Q: What does r2SCAN give for Pd<sub>5</sub>Pt<sub>2</sub>Ag<sub>2</sub> in P-1?
A: The magnitude of the Pd spin magnetic moment with spin-orbit coupling is 0.07 Bohr magnetons, the magnitude of the Pt spin magnetic moment with spin-orbit coupling is 0.08 Bohr magnetons and the total spin magnetization with SOC is 0.48 μB per formula unit.

Task: estimate the r2SCAN result for Sc<sub>4</sub>Bi<sub>2</sub>N in I4/mmm.
Answer: magnitude of the Sc spin magnetic moment with spin-orbit coupling 0.21 Bohr magnetons and total spin magnetization with SOC 1.71 μB per formula unit

Q: What does r2SCAN give for CoRhPt in I4mm?
A: The magnitude of the Co spin magnetic moment with spin-orbit coupling is 2.28 Bohr magnetons, the magnitude of the Rh spin magnetic moment with spin-orbit coupling is 0.92 Bohr magnetons, the magnitude of the Pt spin magnetic moment with spin-orbit coupling is 0.37 Bohr magnetons and the total spin magnetization with SOC is 3.44 μB per formula unit.

Q: What does r2SCAN+rVV10 give for monoclinic lithium barium uranium selenide (Li₃Ba₂USe₆) in C2/m, No. 12?
A: The magnitude of the U spin magnetic moment with spin-orbit coupling is 1.22 Bohr magnetons.